First-principles data

Q: What does PBEsol+D3(BJ) give for SrMgGa2Al in I-4m2?
A: The electronic density of states near the Fermi level (within about 0.2 eV) is 0.270 states/eV per atom.

Task: estimate the DFT (PBEsol) result for ZnLuGaSe2STe in P1, triclinic.
Answer: static relative permittivity 15.1

Task: estimate the optB88-vdW result for TaNbPd2 in P4/mmm.
Answer: electronic density of states near the Fermi level (within about 0.2 eV) 0.824 states/eV per atom

Q: What does EAM (force field) give for Pd3Cu in Pmm2, orthorhombic?
A: The Voigt–Reuss–Hill shear modulus is 47.06 GPa, the VRH-averaged elastic modulus E is 129.6 GPa, the Poisson's ratio νH in the Hill approximation is 0.377, the longitudinal acoustic velocity (polycrystalline average) is 4.623 km/s, the transverse acoustic velocity vT in polycrystalline form is 2.053 km/s and the Debye temperature from elastic wave velocities is 284.6 K.

Q: What does SevenNet-0+D3(BJ) (machine-learned potential) give for Cd2SeTe in I-42d (at 0.5 GPa) (remark: without LO-TO splitting)?
A: The highest phonon wavenumber at q = 0 (without LO–TO splitting) is 180 cm⁻¹.

Q: What does hybrid DFT (HSE06) give for TiVPd2Si4 in P4/mmm, tetragonal?
A: The calculated E_gap is 0.00 eV.

Task: estimate the DFT (r2SCAN) result for Ta2ZrN3 in P-62c, hexagonal.
Answer: V/N 12.0 A^3/atom

Task: estimate the DFT (PBEsol) result for Ti2TaPd in P4/mmm, tetragonal.
Answer: lowest optical-branch frequency at the BZ center (negative for an imaginary mode) 117.0 cm⁻¹, basal-plane resistivity due to electron-phonon scattering at 300 K 16.18 uOhm cm, ρph(300 K) along c 33.07 uOhm cm, electron-phonon mass enhancement parameter λ 0.451 and conduction-electron mean free path at 300 K 4.710 nm